Calculated properties

compound	symmetry	case	theory	remark	result	lab value
monoclinic Cr5S8	C2/m, no. 12	-	HSE06 hybrid DFT	-	calculated band gap 0.00 eV	-
trigonal In2Mn2N5Ti4	P-3m1, no. 164	-	r2SCAN meta-GGA	-	calculated band gap 0.00 eV	-
orthorhombic La2O9W2	Pbcn, no. 60	(011) surface plane	r2SCAN meta-GGA	-	surface energy 1.09 J/m²	-
tetragonal InMgS4Y	P4_122, no. 91	(110) surface plane	r2SCAN+rVV10	-	ionization potential 6.18 eV	-
ScTiCo2Si2	P21/m	-	r2SCAN meta-GGA	-	shear modulus 91 GPa; Young's modulus 227 GPa	-
La4Ni15Br	R-3m	-	r2SCAN meta-GGA	the magnetic order is undecided	largest atomic moment 0.48 μB; magnetisation 0.00 T; size of the spin polarisation at Fermi level 0.00 %; lead of parallel spins over the best other order -2 meV per magnetic atom	-
orthorhombic Ba2Hf3O10S2Sr4	Cmce, no. 64	-	DD-r2SCANH with spin-orbit coupling	-	excess of the least direct gap over the band gap by DD-r2SCANH 0.00 eV	-
trigonal S2Sn	P-3, no. 147	-	r2SCAN+rVV10	-	formation energy -0.51 eV per atom	S2Sn (berndtite, P-3m1): formation enthalpy -36.7 kcal/mol, or -0.53 eV/atom
CsCu2NbSe2S2	P-4	-	r2SCAN+rVV10	-	volume 30.3 Å³ per atom	-
orthorhombic CsKSe2	Pmmn, no. 59	-	HSE06 hybrid DFT	-	calculated band gap 2.13 eV	-
trigonal BrISr	P-3m1, no. 164	(0001) surface plane, another termination	r2SCAN meta-GGA	-	surface energy 0.02 J/m²	-
SrAl2Ge2O8	P-3	-	HSE06 hybrid DFT	-	volume 14.7 Å³ per atom	-
tetragonal AlNi5Si	P4/mmm, no. 123	(101) surface plane	r2SCAN meta-GGA	-	surface energy 2.23 J/m²	-
hexagonal FO2Ta	P-6m2, no. 187	-	r2SCAN meta-GGA	-	net magnetic moment 0.00 μB per atom	-
tetragonal AgHg3Pd4	P4/mmm, no. 123	(001) surface plane	r2SCAN meta-GGA	-	surface energy 1.18 J/m²	-
rhombohedral CdHgK4Te2	R-3m, no. 166	-	G0W0@r2SCAN (with r2SCAN's spin-orbit coupling added)	-	calculated least direct gap by G0W0 with spin-orbit coupling 2.48 eV; calculated excess of the least direct gap over the band gap by G0W0 with spin-orbit coupling 0.00 eV	-
Y4O4TeF2	R-3m	-	r2SCAN meta-GGA	-	bulk modulus 124 GPa	-
trigonal BeCa7Mn8O48Te8	P3, no. 143	(0001) surface plane	r2SCAN meta-GGA	may be polar	surface energy 1.08 J/m²	-
trigonal Fe2Si	P-3m1, no. 164	-	r2SCAN meta-GGA	-	volume 11.1 Å³ per atom	-
NaSi6N4	Cc	-	HSE06 hybrid DFT	-	calculated least direct gap 2.56 eV	-
B14As3P11	C2	(11-1) surface	r2SCAN+rVV10	may be polar	surface energy 2.24 J/m²	-
NbInAl2	I4/mmm	-	DFT (PBEsol)	-	density 6.27 g/cm³; energy above competing phases 108 meV/atom; states at Fermi level 0.12 per eV per atom	-
cubic Ho2O7Sn2	Fd-3m, no. 227	-	r2SCAN+rVV10	-	mean electron effective mass 0.36 electron masses	-
orthorhombic As3Sc5	Pnma, no. 62	-	r2SCAN meta-GGA	-	formation energy -1.24 eV per atom	-
tetragonal Au3Hf6Os4	I4/mmm, no. 139	-	r2SCAN meta-GGA	-	bulk modulus 203 GPa	-
ZrGa2Ge	Cmcm	-	r2SCAN meta-GGA	-	net magnetic moment 0.00 μB per atom	-
orthorhombic AsCa3N	Pnma, no. 62	(112) surface plane	r2SCAN+rVV10	-	surface energy 1.06 J/m²	-
GeTa2Te4	Pnnm	-	r2SCAN+rVV10	-	net magnetic moment 0.00 μB per atom	-
SrCaHf2O6	P42/nmc	-	r2SCAN meta-GGA	-	formation energy -3.65 eV per atom	-
triclinic CoO4V	P-1, no. 2	-	r2SCAN+U	-	volume 9.1 Å³ per atom	-
ZrTi2N3	P-3m1	-	r2SCAN meta-GGA	-	density 6.13 g/cm³; energy above competing phases 54 meV/atom; cohesive energy 6.80 eV/atom; states at Fermi level 0.36 per eV per atom	-
orthorhombic Cs2CuNbTe4	Fddd, no. 70	-	r2SCANh	-	volume 40.7 Å³ per atom	-